At the r2SCAN meta-GGA level, a Ga atom (bonded to 4 O; 3.84 Å from the defect) at interstitial H (charge -1; as H on metal; nearest metals Zn at 1.8 Å, In at 1.8 Å, Zn at 3.2 Å, Ga at 3.4 Å and Ga at 3.7 Å) in amorphous In-Ga-Zn oxide (In:Ga:Zn = 4:1:1) (remark: not checked against measurements; a learned potential made the glass; usually not the lowest form at this charge; includes a lasting rearrangement of the glass; without the cell's charged background, about 0.2 eV higher per unit of positive charge; with the core hole its sign may differ) shows a ΔE<sub>B</sub>(Ga 1s, initial state) with respect to the pristine-film Ga average of -0.05 eV and a Ga 1s binding energy shift without final-state effects, relative to the same atom in the absence of the defect of 0.01 eV.
At the r2SCAN meta-GGA level, a Ga atom (bonded to 4 O; 2.56 Å from the defect) at an O vacancy (charge +2; the missing O was bonded to 2 Ga and 1 Zn; nearest metals Ga at 2.0 Å, Ga at 2.3 Å, Ga at 2.6 Å, Zn at 2.7 Å and In at 3.4 Å) in amorphous In-Ga-Zn-O (In:Ga:Zn = 1:4:1) (remark: not checked against measurements; a learned potential made the glass; includes a lasting rearrangement of the glass; without the cell's charged background, about 0.2 eV higher per unit of positive charge; with the core hole its sign may differ) shows a ΔE<sub>B</sub>(Ga 1s, initial state) with respect to the pristine-film Ga average of 0.57 eV and a Ga 1s binding energy shift without final-state effects, relative to the same atom in the absence of the defect of 0.34 eV.
At the r2SCAN meta-GGA level, a Ga atom (bonded to 5 O; 3.78 Å from the defect) at an O vacancy holding one H (charge +1; as H on metal; the missing O was bonded to 2 In and 2 Ga; nearest metals Ga at 1.6 Å, In at 2.2 Å, In at 2.3 Å, Ga at 2.6 Å and Ga at 3.6 Å) in amorphous indium gallium oxide with an atomic In:Ga ratio of 1:1 (remark: not checked against measurements; a learned potential made the glass; without the cell's charged background, about 0.2 eV higher per unit of positive charge; with the core hole its sign may differ) shows a ΔE<sub>B</sub>(Ga 1s, initial state) with respect to the pristine-film Ga average of 0.13 eV and a Ga 1s binding energy shift without final-state effects, relative to the same atom in the absence of the defect of -0.01 eV.
At the r2SCAN meta-GGA level, a Ga atom (bonded to 4 O; 3.14 Å from the defect) at interstitial H (charge -1; as H on metal; nearest metals Zn at 1.7 Å, Zn at 1.7 Å, Ga at 3.1 Å, Ga at 3.2 Å and Ga at 3.4 Å) in amorphous gallium zinc oxide with an atomic Ga:Zn ratio of 1:1 (remark: not checked against measurements; a learned potential made the glass; usually not the lowest form at this charge; without the cell's charged background, about 0.2 eV higher per unit of positive charge; with the core hole its sign may differ) shows a ΔE<sub>B</sub>(Ga 1s, initial state) with respect to the pristine-film Ga average of -0.25 eV and a Ga 1s binding energy shift without final-state effects, relative to the same atom in the absence of the defect of -0.17 eV.
At the r2SCAN meta-GGA level, a Ga atom (bonded to 5 O; 3.31 Å from the defect) at interstitial H (charge -1; as H on metal; nearest metals Ga at 1.7 Å, In at 2.2 Å, In at 2.8 Å, Ga at 2.9 Å and Ga at 3.1 Å) in amorphous In-Ga oxide (In:Ga = 2:1) (remark: not checked against measurements; a learned potential made the glass; the structure isn't a minimum in HSE06; usually not the lowest form at this charge; without the cell's charged background, about 0.2 eV higher per unit of positive charge; with the core hole its sign may differ) shows a ΔE<sub>B</sub>(Ga 1s, initial state) with respect to the pristine-film Ga average of -0.33 eV and a Ga 1s binding energy shift without final-state effects, relative to the same atom in the absence of the defect of 0.10 eV.
At the r2SCAN meta-GGA level, a Ga atom (bonded to 4 O; 2.89 Å from the defect) at an O vacancy holding one H (charge +1; as H on metal; the missing O was bonded to 1 In and 2 Ga; nearest metals Ga at 1.7 Å, In at 2.7 Å, Ga at 2.9 Å, Ga at 3.0 Å and Zn at 3.1 Å) in amorphous In-Ga-Zn oxide (In:Ga:Zn = 1:2:1) (remark: not checked against measurements; a learned potential made the glass; without the cell's charged background, about 0.2 eV higher per unit of positive charge; with the core hole its sign may differ) shows a ΔE<sub>B</sub>(Ga 1s, initial state) with respect to the pristine-film Ga average of 0.26 eV and a Ga 1s binding energy shift without final-state effects, relative to the same atom in the absence of the defect of 0.56 eV.
According to r2SCAN meta-GGA, a Ga atom (bonded to 5 O; to 4 O without the defect; 2.81 Å from the defect) at an O vacancy (charge +2; the missing O was bonded to 1 In and 2 Ga; nearest metals In at 2.2 Å, Ga at 2.4 Å, Ga at 2.8 Å, Ga at 2.9 Å and Zn at 3.0 Å) in amorphous In-Ga-Zn-O (In:Ga:Zn = 1:3:2) (remark: not checked against measurements; a learned potential made the glass; without the cell's charged background, about 0.2 eV higher per unit of positive charge; with the core hole its sign may differ) has a ΔE<sub>B</sub>(Ga 1s, initial state) with respect to the pristine-film Ga average of -0.19 eV and a Ga 1s binding energy shift without final-state effects, relative to the same atom in the absence of the defect of -0.03 eV.
According to r2SCAN meta-GGA, a Ga atom (bonded to 4 O; 3.11 Å from the defect) at an O vacancy (charge +2; the missing O was bonded to 1 In, 1 Ga and 1 Zn; nearest metals Ga at 2.1 Å, Zn at 2.1 Å, In at 2.2 Å, Ga at 3.1 Å and Ga at 3.3 Å) in amorphous In-Ga-Zn-O (In:Ga:Zn = 3:2:1) (remark: not checked against measurements; a learned potential made the glass; without the cell's charged background, about 0.2 eV higher per unit of positive charge; with the core hole its sign may differ) has a ΔE<sub>B</sub>(Ga 1s, initial state) with respect to the pristine-film Ga average of 0.38 eV and a Ga 1s binding energy shift without final-state effects, relative to the same atom in the absence of the defect of 0.10 eV.
At the r2SCAN meta-GGA level, a Ga atom (bonded to 4 O; 3.64 Å from the defect) at an O vacancy (charge +2; the missing O was bonded to 3 In and 1 Ga; nearest metals In at 1.9 Å, In at 2.2 Å, Ga at 2.4 Å, In at 2.6 Å and In at 3.3 Å) in amorphous indium gallium oxide with an atomic In:Ga ratio of 3:1 (remark: not checked against measurements; a learned potential made the glass; without the cell's charged background, about 0.2 eV higher per unit of positive charge; with the core hole its sign may differ) shows a ΔE<sub>B</sub>(Ga 1s, initial state) with respect to the pristine-film Ga average of 0.48 eV and a Ga 1s binding energy shift without final-state effects, relative to the same atom in the absence of the defect of 0.66 eV.
At the r2SCAN meta-GGA level, a Ga atom (bonded to 5 O; 3.83 Å from the defect) at interstitial H (charge +1; as a hydroxyl; nearest metals Ga at 2.3 Å, Ga at 2.5 Å, Zn at 2.6 Å, Ga at 2.6 Å and Zn at 3.1 Å) in amorphous gallium zinc oxide with an atomic Ga:Zn ratio of 5:1 (remark: not checked against measurements; a learned potential made the glass; without the cell's charged background, about 0.2 eV higher per unit of positive charge; with the core hole its sign may differ) shows a ΔE<sub>B</sub>(Ga 1s, initial state) with respect to the pristine-film Ga average of 0.07 eV and a Ga 1s binding energy shift without final-state effects, relative to the same atom in the absence of the defect of -0.01 eV.
At the r2SCAN meta-GGA level, a Ga atom (neighbours O at 1.86, 1.89, 1.89 and 1.93 Å; H at 1.82 Å; nearest metal Zn at 2.87 Å; 1.82 Å from the defect) at an O vacancy with two H 3.6 and 3.9 Å away (charge +2; as one H on metal and a hydroxyl; the missing O was bonded to 1 In and 3 Zn; the metals nearest to the vacant site are Zn at 1.7 Å, Zn at 2.2 Å, Zn at 2.2 Å, In at 2.5 Å and Zn at 3.0 Å) in amorphous In-Ga-Zn oxide (In:Ga:Zn = 2:1:3) (remark: not checked against measurements; a learned potential made the glass; without the cell's charged background, about 0.2 eV higher per unit of positive charge; with the core hole its sign may differ) shows a ΔE<sub>B</sub>(Ga 1s, initial state) with respect to the pristine-film Ga average of 0.12 eV and a Ga 1s binding energy shift without final-state effects, relative to the same atom in the absence of the defect of 0.04 eV.
At the r2SCAN meta-GGA level, a Ga atom (bonded to 4 O; 3.42 Å from the defect) at an O vacancy holding two H (charge +2; as one H on metal and a hydroxyl; the missing O was bonded to 4 Zn; nearest metals Zn at 1.8 Å, Zn at 1.9 Å, Zn at 2.1 Å, Zn at 2.4 Å and Zn at 3.4 Å) in amorphous gallium zinc oxide with an atomic Ga:Zn ratio of 1:2 (remark: not checked against measurements; a learned potential made the glass; without the cell's charged background, about 0.2 eV higher per unit of positive charge; with the core hole its sign may differ) shows a ΔE<sub>B</sub>(Ga 1s, initial state) with respect to the pristine-film Ga average of -0.05 eV and a Ga 1s binding energy shift without final-state effects, relative to the same atom in the absence of the defect of -0.13 eV.
At the r2SCAN meta-GGA level, a Ga atom (bonded to 5 O; 3.81 Å from the defect) at an O vacancy holding one H (charge -1; as H on metal; the missing O was bonded to 1 In, 1 Ga and 1 Zn; nearest metals Zn at 1.5 Å, Ga at 1.8 Å, In at 2.0 Å, Ga at 2.7 Å and Zn at 3.5 Å) in amorphous In-Ga-Zn-O (In:Ga:Zn = 2:1:1) (remark: not checked against measurements; a learned potential made the glass; the structure isn't a minimum in HSE06; it may ionize in a larger cell; metals trap two of the electrons, and in HSE06 such forms are almost never as stable as charge +1; without the cell's charged background, about 0.2 eV higher per unit of positive charge; with the core hole its sign may differ) shows a ΔE<sub>B</sub>(Ga 1s, initial state) with respect to the pristine-film Ga average of -0.28 eV and a Ga 1s binding energy shift without final-state effects, relative to the same atom in the absence of the defect of -0.28 eV.
According to r2SCAN meta-GGA, a Ga atom (bonded to 4 O; 3.71 Å from the defect) at an O vacancy with one H 2.1 Å away (charge -1; as H on metal; the missing O was bonded to 2 In, 1 Ga and 1 Zn; the metals nearest to the vacant site are In at 1.3 Å, In at 2.1 Å, Ga at 2.3 Å, Zn at 2.7 Å and Ga at 3.4 Å) in InGaZnO<sub>4</sub> quenched into the amorphous state at 3 K ps⁻¹ (remark: not checked against measurements; a learned potential made the glass; metals trap two of the electrons, and in HSE06 such forms are almost never as stable as charge +1; without the cell's charged background, about 0.2 eV higher per unit of positive charge; with the core hole its sign may differ) has a ΔE<sub>B</sub>(Ga 1s, initial state) with respect to the pristine-film Ga average of 0.11 eV and a Ga 1s binding energy shift without final-state effects, relative to the same atom in the absence of the defect of 0.20 eV.
At the r2SCAN meta-GGA level, a Ga atom (bonded to 4 O; 3.31 Å from the defect) at an O vacancy holding one H (charge -1; as H on metal; the missing O was bonded to 2 In and 2 Zn; nearest metals Zn at 1.7 Å, Zn at 1.9 Å, In at 2.4 Å, Zn at 2.5 Å and Ga at 3.2 Å) in amorphous In-Ga-Zn-O (In:Ga:Zn = 3:1:1) (remark: not checked against measurements; a learned potential made the glass; it may ionize in a larger cell; metals trap two of the electrons, and in HSE06 such forms are almost never as stable as charge +1; includes a lasting rearrangement of the glass; without the cell's charged background, about 0.2 eV higher per unit of positive charge; with the core hole its sign may differ) shows a ΔE<sub>B</sub>(Ga 1s, initial state) with respect to the pristine-film Ga average of 0.01 eV and a Ga 1s binding energy shift without final-state effects, relative to the same atom in the absence of the defect of 0.00 eV.
At the r2SCAN meta-GGA level, a Ga atom (bonded to 5 O; 2.55 Å from the defect) at interstitial H (charge -1; as a hydroxyl; nearest metals Ga at 2.6 Å, Ga at 2.6 Å, Ga at 2.8 Å, Ga at 3.4 Å and Zn at 3.4 Å) in amorphous In-Ga-Zn-O (In:Ga:Zn = 2:3:1) (remark: not checked against measurements; a learned potential made the glass; it may ionize in a larger cell; metals trap two of the electrons, and in HSE06 such forms are almost never as stable as charge +1; without the cell's charged background, about 0.2 eV higher per unit of positive charge; with the core hole its sign may differ) shows a ΔE<sub>B</sub>(Ga 1s, initial state) with respect to the pristine-film Ga average of 0.31 eV and a Ga 1s binding energy shift without final-state effects, relative to the same atom in the absence of the defect of 0.07 eV.
According to r2SCAN meta-GGA, a Ga atom (bonded to 4 O; 3.68 Å from the defect) at an O vacancy holding one H (charge -1; as H on metal; the missing O was bonded to 1 In and 2 Ga; nearest metals Ga at 1.6 Å, Ga at 2.0 Å, In at 2.2 Å, Ga at 3.3 Å and Ga at 3.3 Å) in amorphous indium gallium oxide with an atomic In:Ga ratio of 1:5 (remark: not checked against measurements; a learned potential made the glass; metals trap two of the electrons, and in HSE06 such forms are almost never as stable as charge +1; without the cell's charged background, about 0.2 eV higher per unit of positive charge; with the core hole its sign may differ) has a ΔE<sub>B</sub>(Ga 1s, initial state) with respect to the pristine-film Ga average of 0.01 eV and a Ga 1s binding energy shift without final-state effects, relative to the same atom in the absence of the defect of -0.19 eV.
According to r2SCAN meta-GGA, a Ga atom (bonded to 5 O; to 4 O without the defect; 3.83 Å from the defect) at an O vacancy with one H 2.5 Å away (charge -1; as H on metal; the missing O was bonded to 1 Ga and 3 Zn; the metals nearest to the vacant site are Ga at 1.6 Å, Zn at 1.6 Å, Zn at 1.7 Å, Zn at 2.5 Å and Ga at 3.2 Å) in amorphous gallium zinc oxide with an atomic Ga:Zn ratio of 1:5 (remark: not checked against measurements; a learned potential made the glass; metals trap two of the electrons, and in HSE06 such forms are almost never as stable as charge +1; without the cell's charged background, about 0.2 eV higher per unit of positive charge; with the core hole its sign may differ) has a ΔE<sub>B</sub>(Ga 1s, initial state) with respect to the pristine-film Ga average of 0.15 eV and a Ga 1s binding energy shift without final-state effects, relative to the same atom in the absence of the defect of 0.05 eV.
According to r2SCAN meta-GGA, a Ga atom (bonded to 5 O; 3.14 Å from the defect) at an O vacancy holding two H (charge 0; as two H on metals; the missing O was bonded to 3 Ga; nearest metals Ga at 1.6 Å, Ga at 2.0 Å, Ga at 2.1 Å, Ga at 3.0 Å and Ga at 3.6 Å) in glassy Ga<sub>2</sub>O<sub>3</sub> (remark: not checked against measurements; a learned potential made the glass; with the core hole its sign may differ) has a ΔE<sub>B</sub>(Ga 1s, initial state) with respect to the pristine-film Ga average of -0.10 eV and a Ga 1s binding energy shift without final-state effects, relative to the same atom in the absence of the defect of 0.00 eV.
At the r2SCAN meta-GGA level, a Ga atom (bonded to 4 O; 3.92 Å from the defect) at an O vacancy (charge +2; the missing O was bonded to 4 In; nearest metals In at 2.3 Å, In at 2.5 Å, In at 2.6 Å, Zn at 3.2 Å and In at 3.4 Å) in amorphous In-Ga-Zn-O (In:Ga:Zn = 4:2:3) (remark: not checked against measurements; a learned potential made the glass; without the cell's charged background, about 0.2 eV higher per unit of positive charge; with the core hole its sign may differ) shows a ΔE<sub>B</sub>(Ga 1s, initial state) with respect to the pristine-film Ga average of -0.24 eV and a Ga 1s binding energy shift without final-state effects, relative to the same atom in the absence of the defect of 0.04 eV.
At the r2SCAN meta-GGA level, a Ga atom (neighbours O at 1.85, 1.93, 2.02 and 2.14 Å; H at 1.60 Å; nearest metal Zn at 2.77 Å; 1.6 Å from the defect) at an O vacancy with one H 3.7 Å away (charge -1; as H on metal; the missing O was bonded to 1 Ga and 3 Zn; the metals nearest to the vacant site are Ga at 1.3 Å, Ga at 1.7 Å, Zn at 2.3 Å, Zn at 3.3 Å and Zn at 3.4 Å) in amorphous In-Ga-Zn-O (In:Ga:Zn = 1:3:6) (remark: not checked against measurements; a learned potential made the glass; metals trap two of the electrons, and in HSE06 such forms are almost never as stable as charge +1; without the cell's charged background, about 0.2 eV higher per unit of positive charge; with the core hole its sign may differ) shows a ΔE<sub>B</sub>(Ga 1s, initial state) with respect to the pristine-film Ga average of 0.26 eV and a Ga 1s binding energy shift without final-state effects, relative to the same atom in the absence of the defect of 0.12 eV.
According to r2SCAN meta-GGA, a Ga atom (bonded to 4 O; 3.72 Å from the defect) at interstitial H (charge -1; as H on metal; nearest metals Zn at 1.6 Å, Ga at 1.7 Å, Ga at 3.5 Å, In at 3.5 Å and In at 3.6 Å) in amorphous In-Ga-Zn oxide (In:Ga:Zn = 1:1:2) (remark: not checked against measurements; a learned potential made the glass; usually not the lowest form at this charge; without the cell's charged background, about 0.2 eV higher per unit of positive charge; with the core hole its sign may differ) has a ΔE<sub>B</sub>(Ga 1s, initial state) with respect to the pristine-film Ga average of -0.20 eV and a Ga 1s binding energy shift without final-state effects, relative to the same atom in the absence of the defect of -0.20 eV.
According to r2SCAN meta-GGA, a Ga atom (bonded to 4 O; 1.97 Å from the defect) at an O vacancy (charge +2; the missing O was bonded to 3 In and 1 Ga; nearest metals Ga at 2.0 Å, In at 2.3 Å, In at 2.4 Å, In at 2.9 Å and In at 3.5 Å) in amorphous In-Ga-Zn-O (In:Ga:Zn = 10:1:1) (remark: not checked against measurements; a learned potential made the glass; includes a lasting rearrangement of the glass; without the cell's charged background, about 0.2 eV higher per unit of positive charge; with the core hole its sign may differ) has a ΔE<sub>B</sub>(Ga 1s, initial state) with respect to the pristine-film Ga average of -0.13 eV and a Ga 1s binding energy shift without final-state effects, relative to the same atom in the absence of the defect of -0.17 eV.
At the r2SCAN meta-GGA level, a Ga atom (bonded to 4 O; 3.33 Å from the defect) at an O vacancy holding two H (charge +2; as one H on metal and a hydroxyl; the missing O was bonded to 2 In and 1 Ga; nearest metals Ga at 1.9 Å, In at 2.3 Å, In at 2.4 Å, In at 3.4 Å and Ga at 3.5 Å) in amorphous indium gallium oxide with an atomic In:Ga ratio of 1:2 (remark: not checked against measurements; a learned potential made the glass; includes a lasting rearrangement of the glass; without the cell's charged background, about 0.2 eV higher per unit of positive charge; with the core hole its sign may differ) shows a ΔE<sub>B</sub>(Ga 1s, initial state) with respect to the pristine-film Ga average of 0.06 eV and a Ga 1s binding energy shift without final-state effects, relative to the same atom in the absence of the defect of 0.07 eV.